Computed values

According to r²SCAN, a neutral niobium-site vacancy (site 2 of 3) in monoclinic hafnium niobium titanium carbide Hf3Nb3TiC7 (Cm) (42-atom cell, from the pure elements) has a defect formation energy of 6.25 eV.

According to PBEsol, a neutral Y-on-Pt antisite in MgYPt2 (Fm-3m) (32-atom cell, from the pure elements) (remark: doubtful) has a defect formation energy of 2.10 eV.

At the LDA level, a neutral gold self-interstitial in tetragonal cesium gold bromide Cs2AuBr7 (I4/mmm) (30-atom cell, from the pure elements) (remark: doubtful: it includes the strain energy of another functional's geometry) shows a defect formation energy of 1.05 eV.

According to TM, a neutral Ti vacancy (12-fold site) in Ti2As (P31m) (54-atom cell, As-rich) (remark: doubtful: it includes the strain energy of another functional's geometry) has a defect formation energy of -0.65 eV.

According to SevenNet-l3i5 (machine-learned potential), a neutral tantalum-site vacancy (4-fold site) in orthorhombic Ta4SiC2 (Cmcm) (42-atom cell, from the pure elements) has a defect formation energy of 3.84 eV.

According to OFR2, a neutral aluminum-on-tungsten antisite in cubic intermetallic Nb6WAl (Pm-3) (32-atom cell, from the pure elements) (remark: doubtful: it includes the strain energy of another functional's geometry) has a defect formation energy of -0.97 eV.

At the PBEsol level, a neutral arsenic self-interstitial in orthorhombic Al2Ga2PAs3 (Fmm2) (40-atom cell, from the pure elements) shows a defect formation energy of 3.34 eV.

According to r²SCAN, a neutral aluminum-on-titanium antisite in orthorhombic intermetallic TiAl2 (Pmmn) (24-atom cell, Al-rich) has a defect formation energy of -0.48 eV.

At the TPSS level, a neutral aluminum-site vacancy (site 3 of 6) in trigonal intermetallic Ir3RhAl6 (P3m1) (30-atom cell, from the pure elements) (remark: doubtful: it includes the strain energy of another functional's geometry) shows a defect formation energy of 3.24 eV.

According to r2SCAN+SOC, a neutral gold-on-silver antisite (next to 6 Ag and 6 In) in trigonal intermetallic Au3Ag5In4 (P3m1) (48-atom cell, from the pure elements) (remark: doubtful: it includes the strain energy of another functional's geometry) has a defect formation energy of -0.32 eV.

According to r²SCAN, a neutral aluminum-on-copper antisite in tetragonal intermetallic Sc3Cu2Al (P4/mmm) (24-atom cell, from the pure elements) has a defect formation energy of -0.27 eV.

According to SCAN+rVV10, a neutral tin self-interstitial in trigonal intermetallic Ti6GaSn2 (P31m) (27-atom cell, from the pure elements) (remark: doubtful: it includes the strain energy of another functional's geometry) has a defect formation energy of 3.78 eV.

According to PBEsol, a neutral niobium-on-zirconium antisite (site 1 of 2) in rhombohedral zirconium titanium niobium nitride Zr2Ti2NbN5 (R3m) (40-atom cell, from the pure elements) has a defect formation energy of 1.32 eV.

According to r2SCAN+rVV10, neutral krypton in an interstitial position in orthorhombic PbCsCl3 (Pnma) (40-atom cell, from the pure elements) has a defect formation energy of 0.55 eV.

According to HSE06, a neutral selenium-site vacancy (next to 5 Ca and 1 Sc) in tetragonal calcium scandium selenide CaScSe2 (P4/nmm) (32-atom cell, from the pure elements) (remark: doubtful: it includes the strain energy of another functional's geometry) has a defect formation energy of 4.47 eV.

At the SCAN+rVV10 level, a neutral niobium-site vacancy in tetragonal intermetallic NbVFe2 (P4/mmm) (32-atom cell, from the pure elements) (remark: doubtful: it includes the strain energy of another functional's geometry) shows a defect formation energy of 3.44 eV.

At the HSE06 level, a neutral titanium-on-manganese antisite in monoclinic titanium manganese oxide TiMnO4 (P2_1/c) (36-atom cell, from the pure elements) (remark: doubtful: it includes the strain energy of another functional's geometry) shows a defect formation energy of -4.77 eV.

According to SevenNet-0 (machine-learned potential), a neutral chromium-site vacancy in cubic intermetallic HfMoCr4 (F-43m) (24-atom cell, from the pure elements) has a defect formation energy of 2.11 eV.

According to HSE06, a neutral cesium-site vacancy (site 2 of 2) in triclinic Cs2GeSe4 (P-1) (28-atom cell, from the pure elements) (remark: doubtful: it includes the strain energy of another functional's geometry) has a defect formation energy of 3.94 eV.

According to PBEsol, a neutral S vacancy in CsScS2 (R-3m) (28-atom cell, from the pure elements) has a defect formation energy of 4.09 eV.

According to PET-OMat-S (machine-learned potential), a neutral manganese-on-copper antisite in tetragonal thallium copper manganese selenide TlCuMnSe2 (I-4m2) (25-atom cell, from the pure elements) (remark: not the ground state) has a defect formation energy of 0.59 eV.

At the MS-B86bl level, a neutral Re-on-Nb antisite (site 2 of 2) in Nb2MoReSe8 (Pmm2) (24-atom cell, from the pure elements) (remark: doubtful: it includes the strain energy of another functional's geometry) shows a defect formation energy of 1.14 eV.

According to HSE06, a neutral antimony-site vacancy (next to 1 Al and 3 Ga) in triclinic indium gallium aluminum antimonide InGa3AlSb5 (P1) (30-atom cell, from the pure elements) (remark: doubtful: it includes the strain energy of another functional's geometry) has a defect formation energy of 4.08 eV.

According to r²SCAN, a neutral rhodium-on-antimony antisite (5-fold site) in tetragonal lanthanum yttrium rhodium antimonide La2YRh4Sb3 (P-4m2) (30-atom cell, from the pure elements) has a defect formation energy of 1.97 eV.

According to PBEsol, a neutral manganese-site vacancy in cubic intermetallic MnPd7 (Fm-3m) (32-atom cell, Pd-rich) (remark: not the ground state) has a defect formation energy of 1.10 eV.

At the HSE06 level, neutral nitrogen in an interstitial position in monoclinic intermetallic LaPd6Cu6 (C2/m) (26-atom cell, from the pure elements) (remark: doubtful: it includes the strain energy of another functional's geometry) shows a defect formation energy of 1.92 eV.

At the PBEsol level, a neutral Ag vacancy (5-fold site) in Sr2Ag3AlSn4 (P-4m2) (30-atom cell, from the pure elements) shows a defect formation energy of 0.55 eV.

At the PBEsol level, a neutral bismuth-site vacancy in tetragonal barium bismuth selenide Ba4BiSe2 (I4_1/amd) (28-atom cell, from the pure elements) shows a defect formation energy of 3.30 eV.

According to PBEsol, a neutral magnesium-site vacancy (site 2 of 2) in rhombohedral magnesium tantalum manganese nitride Mg4Ta3MnN8 (R-3m) (32-atom cell, from the pure elements) has a defect formation energy of 2.48 eV.

According to r²SCAN, a neutral copper-site vacancy in tetragonal Cu2AuGeTe4 (I-42m) (32-atom cell, from the pure elements) has a defect formation energy of 0.70 eV.

According to PET-OMat-S (machine-learned potential), a neutral titanium-site vacancy (site 4 of 4) in rhombohedral Ti4HfC2N3 (R3m) (40-atom cell, from the pure elements) has a defect formation energy of 5.93 eV.

At the r2SCAN+SOC level, a neutral zirconium-site vacancy in tetragonal zirconium tungsten silicide Zr2WSi2 (P4/mbm) (30-atom cell, from the pure elements) (remark: doubtful: it includes the strain energy of another functional's geometry) shows a defect formation energy of 4.75 eV.